clean (110) surface of tungsten, HfCl4 adsorbed on a full inhibitor layer of diethyl disulfide (bound by Et2S2 → 2 C2H5S*; 2.7 per nm²), less one molecule per cell,, 1.48 nm² cell | r2SCAN+rVV10 (remark: it binds more strongly between the inhibitors) | nearest-neighbor distance from the molecule's Cl to surface W 3.39 Å | height of the precursor Hf atom above the topmost heavy atom of the undisturbed layer 1.1 Å | net Bader charge on the adsorbed molecule -0.09 e